the reaction SiH3OCH(CH2N(CH3)2)(CH3)* → dmap* + SiH3* on Ni/Si-terminated NiSi(010) (axes b < a < c) (dmap: 1-dimethylamino-2-propoxide) was studied in harmonic transition-state theory on rev-vdW-DF2 (remark: this method missed its lab check on barriers; a pose with a barely broken bond is lower; the saddle has no imaginary mode on a rigid slab; the barrier may be too low, as DFT didn't follow the whole path; it probably has a faster way to split), where its base-10 logarithm of the per-site reverse rate constant in s⁻¹ at 300 °C and unit coverages equals 5.3.

Within harmonic transition-state theory on RPBE//rev-vdW-DF2, SiH₃CH₂CHCH₂(ads) → CH₂CHCH₂(ads) + SiH₃(ads) on IrSi(011) with Si termination, axes b < a < c (remark: it probably has a faster way to split) is found to have a base-10 logarithm of the per-site reverse rate constant in s⁻¹ at 300 °C and unit coverages of -9.7 and a reactive sticking coefficient at 300 °C (log10) of -17.3.

AlH(CH₃)₂* + RhF₆* → AlH(CH₃)₂F* + RhF₅* on RhAl(110) (Al/Rh termination) was studied in harmonic transition-state theory on r2SCAN+rVV10//rev-vdW-DF2 (remark: the same calculation in rev-vdW-DF2 missed its lab check on barriers; a pose with a barely broken bond is lower; only an estimate, as no saddle converged), where its base-10 logarithm of the per-site reverse rate constant in s⁻¹ at 300 °C and unit coverages equals -23.1.

Within harmonic transition-state theory on RPBE//rev-vdW-DF2, the reaction NH₃* + O* → NH₂* + OH* on the Al/Co-terminated CoAl(110) surface is found to have a base-10 logarithm of the per-site reverse rate constant in s⁻¹ at 300 °C and unit coverages of 8.5.

Within harmonic transition-state theory on optB88-vdW//rev-vdW-DF2, the reaction Ir(CH2CHCH2)(CO)3* + H* → Ir(CO)3* + CH3CHCH2* on Ir(111) (remark: the same calculation in rev-vdW-DF2 missed its lab check on barriers; the saddle is only one stage's, and another may be higher; a lower path, on which other bonds change too, may exist; the barrier may be far too high, as the path may not begin at the reactant's lowest pose; DFT didn't follow the whole path) is found to have a base-10 logarithm of the per-site reverse rate constant in s⁻¹ at 300 °C and unit coverages of -2.8.

Within harmonic transition-state theory on r2SCAN+rVV10//rev-vdW-DF2, CH₃C(CH₂)(CH₃)N(a) → CH₃C(CH₃)N(a) + CH₂(a) at the Si-terminated TaSi₂(101̄2) surface (remark: the same calculation in rev-vdW-DF2 missed its lab check on barriers; the surface itself rearranges; the barrier may be far too high, as the path may not begin at the reactant's lowest pose) is found to have a base-10 logarithm of the per-site reverse rate constant in s⁻¹ at 300 °C and unit coverages of 2.6.

the reaction Mo(CH3C(CH2)(CH3)N)((CH3)3CN)* → Mo((CH3)3CN)* + CH3C(CH2)(CH3)N* on Si-terminated tetragonal MoSi2(112) was studied in harmonic transition-state theory on rev-vdW-DF2 (remark: this method missed its lab check on barriers; the surface itself rearranges; a much lower path may exist; no saddle, and the path may rise further), where its base-10 logarithm of the per-site reverse rate constant in s⁻¹ at 300 °C and unit coverages equals 2.7.

Within harmonic transition-state theory on rev-vdW-DF2, the surface reaction WBr₅(ads) + SiCl₃(ads) → WBr₄(ads) + SiBrCl₃(ads) on Si-terminated tetragonal WSi₂(112) (remark: this method missed its lab check on barriers; the surface itself rearranges; further bonds break past the saddle) is found to have a base-10 logarithm of the per-site reverse rate constant in s⁻¹ at 300 °C and unit coverages of 9.1.

Within harmonic transition-state theory on rev-vdW-DF2, the reaction Al(CH3CH(CH2)CH3)2(Cp)* → Al(CH3CH(CH2)CH3)2* + (Cp)* on Al-terminated γ-TiAl(110) (remark: this method missed its lab check on barriers; no saddle was found on the path) is found to have a base-10 logarithm of the per-site reverse rate constant in s⁻¹ at 300 °C and unit coverages of 5.3 and a reactive sticking coefficient at 300 °C (log10) of -0.1.

the reaction Co(CH2CHCH2)(CO)3* + H* → Co(CO)3* + CH3CHCH2* on Si-terminated CoSi2(111) was studied in harmonic transition-state theory on r2SCAN+rVV10//rev-vdW-DF2 (remark: the same calculation in rev-vdW-DF2 missed its lab check on barriers; the path may rise further; a lower path, on which other bonds change too, may exist; only an estimate, as no saddle converged), where its base-10 logarithm of the per-site reverse rate constant in s⁻¹ at 300 °C and unit coverages equals -9.4.

Within harmonic transition-state theory on RPBE//rev-vdW-DF2, the surface reaction SiCl₃CH₃(ads) → SiCl₂CH₃(ads) + Cl(ads) on C49-TiSi₂(021) with Si termination (lattice parameters a < c < b) is found to have a base-10 logarithm of the per-site reverse rate constant in s⁻¹ at 300 °C and unit coverages of -2.9 and a reactive sticking coefficient at 300 °C (log10) of -17.3.

N₂H₄(a) → NH₂NH(a) + H(a) on the Mo(110) surface with a preadsorbed oxygen density of 10.7 atoms/nm² (1.12 nm² cell) was studied in harmonic transition-state theory on RPBE//rev-vdW-DF2 (remark: the layer rearranges into a lower form than its reference; the layer has a lower arrangement that the search missed; the barrier may be too high, as the path starts above the reactants' lowest state), where its base-10 logarithm of the per-site reverse rate constant in s⁻¹ at 300 °C and unit coverages equals -2.9.

the reaction dmap* → CH3N(CH3)CH2CH(CH2)O* + H* on Al-terminated θ-CuAl2(001) (dmap: 1-dimethylamino-2-propoxide) was studied in harmonic transition-state theory on optB88-vdW//rev-vdW-DF2 (remark: the same calculation in rev-vdW-DF2 missed its lab check on barriers; the surface itself rearranges), where its base-10 logarithm of the per-site reverse rate constant in s⁻¹ at 300 °C and unit coverages equals 0.5.

Within harmonic transition-state theory on RPBE//rev-vdW-DF2, Al(CH₃)₃Cl* + ScCl₂* → Al(CH₃)₂Cl* + Sc(CH₃)Cl₂* on Al₃Sc(111) (Al/Sc termination) (remark: the saddle is only one stage's, and another may be higher; DFT didn't follow the whole path) is found to have a base-10 logarithm of the per-site reverse rate constant in s⁻¹ at 300 °C and unit coverages of 6.6.

Within harmonic transition-state theory on r2SCAN+rVV10//rev-vdW-DF2, the reaction SiH2OC(CH3)(CHC(CH3)(O))* → acac* + SiH2* on Ru(10-11) (acac: acetylacetonate) (remark: the same calculation in rev-vdW-DF2 missed its lab check on barriers; the barrier may be too low, as DFT didn't follow the whole path; a reactant or product has no intact minimum) is found to have a base-10 logarithm of the per-site reverse rate constant in s⁻¹ at 300 °C and unit coverages of 5.3.

Within harmonic transition-state theory on RPBE//rev-vdW-DF2, the reaction of adsorbed RhCl(PF₃)₂ with adsorbed BH₂ to form adsorbed Rh(PF₃)₂ and BH₂Cl on Rh(211) (remark: the barrier may be far too high, as the path may not begin at the reactant's lowest pose; the path may not begin at the reactant's pose; only an estimate, as no saddle converged; further bonds break past the saddle) is found to have a base-10 logarithm of the per-site reverse rate constant in s⁻¹ at 300 °C and unit coverages of 5.8.